First-principles data

Q: What does PET-OMat-S (machine-learned potential) give for the (11-20) surface of InGaZnO4 (R3m) (5.0 Å film) (remark: doubtful: the cells may differ in a second way, such as a distortion that only some of them made, so their differences needn't come from the stated change)?
A: The surface energy is 1.1 J/m2.

Task: estimate the DFT (PBE) result for the (001) facet of InI (indium(I) iodide) (Cmcm) (11.7 Å thick) (remark: doubtful: it includes the strain energy of another functional's geometry).
Answer: surface energy 0.1 J/m2

Task: estimate the DFT (PBE) result for the (111) surface of Ta (Im-3m) (4.7 Å film) (remark: doubtful: it includes the strain energy of another functional's geometry).
Answer: surface energy 2.7 J/m2
Experimentally, Ta (bcc, Im-3m) has a mean surface energy of 2.8 J/m².

Task: estimate the DFT (LDA) result for the (111) facet of L12 Ag3In (14.7 Å thick) (remark: doubtful: it includes the strain energy of another functional's geometry).
Answer: surface energy 1.0 J/m2

Task: estimate the DFT (PBEsol) result for the (100) facet of ordered ZnS0.6Se0.4 (C2) (4.3 Å thick).
Answer: surface energy 0.7 J/m2

Q: What does DFT (LDA) give for the (100) facet of InN4Sc2Y (I-4m2) (9.3 Å thick) (remark: doubtful: it includes the strain energy of another functional's geometry)?
A: The surface energy is 1.3 J/m2.

Task: estimate the DFT (LDA) result for the (100) facet of B27 titanium monosilicide (13.1 Å thick) (remark: doubtful: it includes the strain energy of another functional's geometry).
Answer: surface energy 2.6 J/m2

Q: What does PW91 give for the (100) facet of Ga2S3 (gallium(III) sulfide) (Imm2) (9.1 Å thick) (remark: doubtful: it includes the strain energy of another functional's geometry)?
A: The surface energy is 0.3 J/m2.

Task: estimate the BLYP result for the (010) facet of monoclinic indium tantalate (11.6 Å thick) (remark: doubtful: it includes the strain energy of another functional's geometry).
Answer: surface energy 0.6 J/m2

Q: What does DFT (PBE) give for the (101) facet of Na2Zn (I4/mcm) (6.7 Å thick)?
A: The surface energy is 0.3 J/m2.

Task: estimate the DFT (PBE) result for the (111) facet of face-centered cubic ruthenium (4.4 Å thick) (remark: doubtful: it includes the strain energy of another functional's geometry).
Answer: surface energy 2.3 J/m2

Q: What does PET-OMat-S (machine-learned potential) give for the (110) facet of rocksalt strontium telluride (Fm-3m) (7.0 Å thick)?
A: The surface energy is 0.6 J/m2.

Q: What does rigid-ion Morse (force field) give for the (010) surface of Li5AlO4 (Pmmn) (12.8 Å film)?
A: The surface energy is 1.0 J/m2.

Q: What does DFT (LDA) give for the (11-20) facet of Al3Cu (R-3m) (8.5 Å thick) (remark: doubtful: it includes the strain energy of another functional's geometry)?
A: The surface energy is 1.1 J/m2.

Task: estimate the DFT (PBEsol) result for the (100) facet of SbTe4V (Pmn21) (7.2 Å thick).
Answer: surface energy 0.3 J/m2

Q: What does DFT (r2SCAN) give for the (001) facet of rocksalt scandium nitride (11.3 Å thick)?
A: The surface energy is 1.4 J/m2.

Q: What does DFT (PBE) give for the (111) surface of SrH2 (Fm-3m) (10.2 Å film)?
A: The surface energy is 0.3 J/m2.

Task: estimate the DFT (PBEsol) result for the (11-20) surface of TiSiC2 (P63mc) (6.4 Å film).
Answer: surface energy 2.2 J/m2

Q: What does DFT (LDA) give for the (11-20) facet of ordered In0.5Ga0.5Sb (P3m1) (4.4 Å thick)?
A: The surface energy is 0.5 J/m2.

Task: estimate the DFT (LDA) result for the (100) facet of LaNi2P2 (I4/mmm) (6.0 Å thick).
Answer: surface energy 1.7 J/m2

Task: estimate the DFT (r2SCAN) result for the (100) facet of Ru2Si2Y (I4/mmm) (6.2 Å thick) (remark: doubtful: it includes the strain energy of another functional's geometry).
Answer: surface energy 2.4 J/m2

Task: estimate the MACE-MPA-0 (machine-learned potential) result for the (001) surface of NiCu (C2/m) (12.6 Å film).
Answer: surface energy 1.8 J/m2

Task: estimate the DFT (r2SCAN) result for the (10-10) facet of CN2Ti3 (P-3m1) (10.5 Å thick) (remark: doubtful: it includes the strain energy of another functional's geometry).
Answer: surface energy 3.2 J/m2

Q: What does PET-OMat-S (machine-learned potential) give for the (10-10) facet of ordered Sc0.5Ga0.5N (R-3m) (3.6 Å thick)?
A: The surface energy is 1.5 J/m2.